Computed values

[r2SCAN] Na3Hg4Tl2 (space group Cccm, no. 66): r2SCAN plasma frequency = 4.80 eV, ρ(300 K) for 8 nm × 8 nm wire from r2SCAN = 22.9 uOhm cm, ρ_ph(77 K) from Ziman's formula with r2SCAN = 7.27 uOhm cm, electron transport lifetime τ_tr at 300 K (Drude model, r2SCAN) = 7.2 fs, r2SCAN relative temperature coefficient of the electron-phonon resistivity, d(ln ρ)/dT, at 300 K = 0.336 % per K, resistivity ratio of the least conductive to the most conductive direction at the r2SCAN level = 3.94
[r2SCAN] Ca11Cu4In9 (space group Cmmm, no. 65): volumetric mass density = 4.69 g/cm³, energy above the convex hull of competing phases = 39 meV per atom, E_coh = 2.94 eV per atom, DOS at the Fermi level = 0.44 per eV per atom
[r2SCAN] LiTbS2 (space group R-3m, no. 166): formation energy = -2.12 eV per atom
[r2SCAN] LaMoGe3 (space group P63/mmc): formation energy = -0.51 eV per atom
[r2SCAN+rVV10] Hf2GaC (space group P6_3/mmc, no. 194): formation energy = -0.87 eV per atom
[r2SCAN+U] Cu3ScO6 (space group Cmmm): maximum local magnetic moment = 0.94 μ_B, μ_0M = 0.00 T, E(lowest non-FM order) − E(FM) = -46 meV per magnetic atom
[Boltzmann equation in r2SCAN] BaCuScS3 (space group Cmcm): relative coherence contribution to the lattice thermal conductivity at 300 K (r2SCAN) = 5.78 %, ratio of κ_L in the most conductive direction to that in the least conductive at 300 K (Boltzmann transport, r²SCAN) = 1.82, lowest directional κ_L at 300 K (r2SCAN, phonon BTE) = 2.37 W/mK, mean fractional phonon linewidth ⟨Γ/ω⟩ at T = 300 K from r²SCAN = 2.2 %, isotropic average of the lattice thermal conductivity tensor at 300 K (Boltzmann transport, r2SCAN meta-GGA) = 3.16 W/mK
[r2SCAN+rVV10] germanium disulfide (space group Ibam, no. 72): net spin moment = 0.00 Bohr magnetons per atom